DFT results

At the HSE06 level, V_Hf in monoclinic HfO2 (charge -1, spin 1/2, about C1 symmetry, nucleus: O with 1 O at 1.32 Å and 2 Hf at 2.17 to 2.36 Å, 1.32 Å from the atom with the most spin) (remark: the state is in doubt) shows an isotropic part of the ¹⁷O hyperfine tensor of -32.3 MHz, an A_dip(¹⁷O) (A∥ = A_iso + 2A_dip) of -55.4 MHz, a ¹⁷O nuclear quadrupole coupling e²Qq/h of -14.0 MHz, an EFG asymmetry parameter η of 0.53, a N↑ − N↓ in the atom's Voronoi cell of 0.307 electrons and a s-orbital spin population in the atom's PAW sphere of 0.006 electrons.
According to PBEsol on HSE06 geometries, C_Si in α-quartz SiO2 (P3221, trigonal) (charge +1, spin 1/2, about C1 symmetry, nucleus: O with 2 Si at 1.60 to 1.62 Å, 2.58 Å from the atom with the most spin) has an isotropic part of the ¹⁷O hyperfine tensor of 0.20 MHz, an A_dip(¹⁷O) (A∥ = A_iso + 2A_dip) of -15.8 MHz, a ¹⁷O nuclear quadrupole coupling e²Qq/h of -4.64 MHz and a N↑ − N↓ in the atom's Voronoi cell of 0.093 electrons.
According to HSE06, a nearest-neighbor V_O–V_O pair in alpha-Al2O3 (charge +1, spin 1/2, about Ci symmetry, nucleus: O with 4 Al at 1.87 to 1.96 Å, 3.22 Å from the atom with the most spin, mean of 2 alike) has an isotropic part of the ¹⁷O hyperfine tensor of -14.7 MHz, an A_dip(¹⁷O) (A∥ = A_iso + 2A_dip) of -2.92 MHz, a ¹⁷O nuclear quadrupole coupling e²Qq/h of 2.88 MHz, an EFG asymmetry parameter η of 0.27, a N↑ − N↓ in the atom's Voronoi cell of 0.023 electrons and a s-orbital spin population in the atom's PAW sphere of 0.002 electrons.